## Zr3SnO8 in P-43m, O 1s core level, reference: IrO2, in space group 136
r2SCAN meta-GGA results
E<sub>B</sub> measured from E<sub>VBM</sub>: 527.74 eV
shift in binding energy: -2.26 eV
initial-state contribution to the core-level shift: -3.71 eV
final-state contribution to the CLS: 1.45 eV